First-principles data

Within r²SCAN+rVV10, Cl5K2OTc (space group Pnma) is found to have a ΔEf of -1.7 eV per atom.